Computed values

orthorhombic Ba5O8SrZr [Immm]; r2SCAN meta-GGA; mean distance from Ba to its 6 nearest neighbours: 2.714 Å
rhombohedral Ag3Al3Cu2 [R3m]; r2SCAN meta-GGA; lattice constant a: 2.834 Å; lattice constant c: 52.92 Å; density: 7.196 g/cm³; mean distance to the nearest neighbour: 2.682 Å; shortest distance between two atoms: 2.532 Å
triclinic Ca10InLi [P-1]; vdW-DF-cx (remark: doubtful); density of states within about 0.4 eV of the Fermi level: 1.028 states/eV per atom
orthorhombic Mo6VW5(001) [Immm], d_slab = 19.9 Å; HSE06 hybrid DFT; work function: 4.75 eV
CaGa2Pt2, (100)-oriented film, ca. 8 Å thick, in the ordered crystal's own setting, outermost Ca sites occupied by Sr; GGA-PBEsol (remark: doubtful); density of states within about 0.2 eV of the Fermi level: 0.482 states/eV per atom
tetragonal CaCuGe2Pt [I-4m2]; optB88-vdW; density of states within about 0.4 eV of the Fermi level: 0.441 states/eV per atom
SrGeF, (11-20) film, about 8 Å thick (on the ordered crystal's own axes), with Pb for the outermost Ge; GGA-PBEsol; ionization potential: 3.49 eV
Nb2TiVO8 [Imm2]; GGA-PBEsol; lowest optical phonon at the zone centre (negative if imaginary): 91.46 cm⁻¹
trigonal HfIr2Sc2(11-20) [P-3m1], d_slab = 4.5 Å; GGA-PBEsol; density of states within about 0.2 eV of the Fermi level: 1.003 states/eV per atom
orthorhombic AsCu2SSe2(010) [Cmc21], d_slab = 11.0 Å; HSE06 hybrid DFT; work function: 5.91 eV
monoclinic C2N2NiSe2 [C2/m]; BEEF-vdW; hole mass (harmonic mean over directions): 0.789 m_e; largest spin moment on one atom: 1.286 μB
CaNiAl, (010) film, about 8 Å thick (on the ordered crystal's own axes), with Co for the outermost Ni; HSE06 hybrid DFT; magnetic moment: 0.26 μB/atom
I10La6Os [#2], neutral Os-on-I antisite defect (site 4 of 5), calculated in a cell of 34 atoms; r²SCAN+D3(BJ)-ATM; net spin moment of the cell: 1 μB; largest spin moment on one atom: 0.072 μB
monoclinic O3SSi2 [C2]; HSE06 hybrid DFT; bulk modulus: 32 GPa
monoclinic Ag2GeSTe2 [Cm], Zn_{Ag}, 1 out of 12; HSE06 hybrid DFT; substitution energy: -0.40 eV
MnP-type nickel monosilicide(001) [Pnma], d_slab = 13.8 Å; r²SCAN+rVV10 (remark: doubtful: it includes the strain energy of another functional's geometry); surface energy: 2.31 J/m2